Computed values

r²SCAN predicts that CuTaS3 (Pnma) has a conduction-band Fröhlich electron–phonon coupling constant of 0.958, an electron polaron binding energy of 27 meV, a Fröhlich electron-phonon coupling parameter for holes of 1.10, a hole polaron binding energy of 31 meV, a polaron mass for holes of 1.7 m₀ and a mean energy of the longitudinal polar phonons of 28 meV.

r²SCAN gives Ba2Y3Si2O8F5 (Pba2) (evaluated at temperature T = 300 K) a phonon frequency below which 50% of the heat is carried for a grain size of 100 nm of 45 cm^-1 and a phonon frequency below which 90% of the heat is carried for a grain size of 100 nm of 308 cm^-1.

r²SCAN+rVV10 predicts that Ga2Se5 (I4/m) (remark: without LO-TO splitting) has a highest optical phonon frequency at Γ of 292 cm^-1.

r²SCAN predicts that shandite-type Co3In2S2 has a mean on-site force constant Φii of Co of 184 N/m, a mean on-site force constant Φii of In of 96 N/m and a mean on-site force constant Φii of S of 190 N/m.

r²SCAN+U gives Ba3Zr2MoO9 (C2/m) an E_hull of 1 meV/atom and a mass per unit volume of 6.39 g/cm3.

r²SCAN gives monoclinic indium niobate a temperature coefficient of the conduction band edge at 300 K (fixed lattice) of -0.20 meV/K, a fixed-lattice zero-point renormalisation of the conduction band edge of -203 meV and an electron–phonon renormalisation of the conduction band minimum at 300 K with fixed lattice parameters of -233 meV.

r²SCAN + spin-orbit coupling predicts that Cu2ZrTe3 (C2/m) (remark: The undoped crystal's own electrons and holes change the coefficient by 10 μV/K or more up to 10¹⁹ per cm³ at 300 K, up to 10²⁰ at 600 K and up to 10²⁰ at 900 K, and the second set's often at heavier doping and lower temperature too. Those values, of which some even have their sign reversed, hang on the overlap, and on giving electrons and holes the same relaxation time. r2SCAN can close a real gap. HSE06 gives these bands a gap of 0.19 eV) has an intrinsic carrier concentration at 300 K of 3.1e+19 per cm³, an intrinsic carrier concentration at 600 K of 5.9e+19 per cm³ and an intrinsic carrier concentration at 900 K of 1e+20 per cm³.

r²SCAN+rVV10 and r²SCAN gives Sn2Se3S (Pm) an elastic stiffness constant C46 of -1.0 GPa.

HSE06 + spin-orbit coupling predicts that mobile holes (h⁺) in Ca2AlSbO6 (P21/c) has a thermopower S with 1e+18 carriers/cm³ at 300 K of 681 μV K⁻¹, a thermopower S with 1e+19 carriers/cm³ at 300 K of 483 μV K⁻¹, a thermopower S with 1e+20 carriers/cm³ at 300 K of 288 μV K⁻¹ and a thermopower S with 1e+21 carriers/cm³ at 300 K of 126 μV K⁻¹.

r²SCAN gives Hf2ZrNiPd3As4 (Pm) a calculated fundamental gap including spin–orbit effects of 0.00 eV.

r²SCAN gives Sr2PtRuO6 (C2/m) a √⟨u_a²⟩ of Sr at 298 K of 0.088 Å, a Sr rms displacement from equilibrium along b, ⟨u_b²⟩^(1/2), at 298 K of 0.092 Å, a Sr c-axis RMS displacement at 298 K of 0.081 Å, a √⟨u_a²⟩ of Pt at 298 K of 0.067 Å, a Pt rms displacement from equilibrium along b, ⟨u_b²⟩^(1/2), at 298 K of 0.057 Å and a Pt c-axis RMS displacement at 298 K of 0.058 Å.

r²SCAN + spin-orbit coupling predicts that Ca2HfZrN4 (P2/m) (remark: The undoped crystal's own electrons and holes change the coefficient by 10 μV/K or more up to 10¹⁸ per cm³ at 900 K, and the second set's often at heavier doping and lower temperature too. Those values hang on the gap, and on giving electrons and holes the same relaxation time. r2SCAN usually makes a gap too narrow. HSE06 gives these bands a gap of 1.37 eV) has a largest principal value of the undoped σ/τ tensor at 600 K of 0.0027 ×10¹⁸ per Ω m s, a largest principal value of the undoped σ/τ tensor at 900 K of 0.071 ×10¹⁸ per Ω m s, an undoped σ/τ along the second-best conducting axis at 600 K of 0.0026 ×10¹⁸ per Ω m s, an undoped σ/τ along the second-best conducting axis at 900 K of 0.069 ×10¹⁸ per Ω m s, an undoped σ/τ along the least conducting axis at 600 K of 0.0020 ×10¹⁸ per Ω m s and an undoped σ/τ along the least conducting axis at 900 K of 0.055 ×10¹⁸ per Ω m s.